DFT results

| formula | system | functional | remark | log₁₀ of the net reaction rate per surface site (s⁻¹) at 150 °C, side reactions ignored | log₁₀ of the net reaction rate per surface site (s⁻¹) at 250 °C, side reactions ignored | log₁₀ of the net reaction rate per surface site (s⁻¹) at 350 °C, side reactions ignored |
|---|---|---|---|---|---|---|
| amorphous SiO2 with 4.1 OH/nm² | reaction O-H* + Mo(NtBu)2(NMe2)2 → O-Mo(NtBu)2(NMe2)* + HNMe2 (Mo(NtBu)2(NMe2)2 = bis(tert-butylimido)bis(dimethylamido)molybdenum) at a full inhibitor layer of butylphosphonic acid (bound by BuPO3H2 + OH* → PC4H10O3* + H2O; 3.4 per nm²), 1.45 nm² surface unit cell, gas-phase pressure of 10 Pa | transition-state theory on r2SCAN+rVV10 | not checked against measurements; from a constrained structure, not a true saddle; one patch of a glass that a learned potential made; the final products' energy is unknown; the slab has a lower form; with estimated vibrations | -54.8 | -45.9 | -39.8 |